Calculated properties

r2SCAN+rVV10 run on KTlSiSe3 in C2/m, No. 12 finished: average electron effective mass = 0.95 m_0